DFT results

Crystal, Symmetry, Functional, Calculated band gap [eV]
AuCu, Pm-3m, HSE06, 0.00